Simulation summary

Calculations on the intermediate in the aqueous cleavage of the Si-C bond of Si(OH)3-CH3 (a cluster model of a low-k organosilicate) by acid hydrolysis with H3O⁺ (no further explicit waters, etchant at 1 mol/L, direct path with no adduct; at this point: with the bond whole) with ωB97M-V/SMD//B3LYP-D4 yield a bond order (Wiberg) of the Si–C linkage to the departing fragment of 0.14, a central Si atomic charge (IAO) of 2.01 e and an IAO atomic charge on the departing C atom of -0.65 e. Calculations on the intermediate in the aqueous cleavage of the Si-C bond of Si(OH)3-CH2Si(OH)3 (a cluster model of SiC or SiCO) by F⁻ (3 further explicit waters, etchant at 1 mol/L, associative path; at this point: adduct) with ωB97M-V/SMD//B3LYP-D4 yield a bond order (Wiberg) of the Si–C linkage to the departing fragment of 0.72, a central Si atomic charge (IAO) of 1.82 e, an IAO atomic charge on the departing C atom of -1.18 e and a bond order (Wiberg) of the new Si–F linkage of 0.42. Calculations on the intermediate in the aqueous cleavage of the Si-C bond of Si(OH)2-CH2 in the ring Si(OH)2CH2(SiH2CH2) (a cluster model of SiC or SiCO) by F⁻ (3 further explicit waters, etchant at 1 mol/L, associative path; at this point: adduct) with ωB97M-V/SMD//B3LYP-D4 yield a bond order (Wiberg) of the Si–C linkage to the departing fragment of 0.65, a central Si atomic charge (IAO) of 1.69 e, an IAO atomic charge on the departing C atom of -1.12 e and a bond order (Wiberg) of the new Si–F linkage of 0.40. With ωB97M-V/SMD//B3LYP-D4, we obtain for the first transition state for breaking the Si-C bond of Si(CH₃)(OH)₂-CH₃ (SiCOH low-k cluster model) with OH⁻ in aqueous solution (3 further explicit waters, etchant at 1 mol/L, associative path; at this point: Si-O forms) a bond order (Wiberg) of the Si–C linkage to the departing fragment of 0.79, a central Si atomic charge (IAO) of 1.69 e, an IAO atomic charge on the departing C atom of -0.92 e and a bond order (Wiberg) of the nascent Si–O bond of 0.19. Calculations on the second transition state in the aqueous cleavage of the Si-C bond of SiF3-C2H5 (a cluster model of a low-k film, as made or after a plasma) by water (3 further explicit waters, in pure water, associative path; at this point: Si-C breaks and 2 H transfers) with ωB97M-V/SMD//B3LYP-D4 yield a bond order (Wiberg) of the Si–C linkage to the departing fragment of 0.45, a central Si atomic charge (IAO) of 1.96 e and an IAO atomic charge on the departing C atom of -0.70 e. Calculations on the intermediate in the aqueous cleavage of the Si-C bond of SiF3-CH2Cl (a cluster model of a low-k film, as made or after a plasma) by acid hydrolysis with H3O⁺ (3 further explicit waters, etchant at 1 mol/L, associative path; at this point: adduct) with ωB97M-V/SMD//B3LYP-D4 yield a bond order (Wiberg) of the Si–C linkage to the departing fragment of 0.73, a central Si atomic charge (IAO) of 1.93 e, an IAO atomic charge on the departing C atom of -0.71 e and a bond order (Wiberg) of the new Si–O linkage of 0.65. Calculations on the second TS of Si-C bond breaking in the low-k organosilicate model cluster Si(OH)₃-CH₃ by OH⁻ in aqueous solution (no further explicit waters, etchant at 1 mol/L, associative path; at this point: Si-C breaks and H transfer) with ωB97M-V/SMD//B3LYP-D4 yield a bond order (Wiberg) of the Si–C linkage to the departing fragment of 0.17, a central Si atomic charge (IAO) of 1.90 e and an IAO atomic charge on the departing C atom of -1.07 e.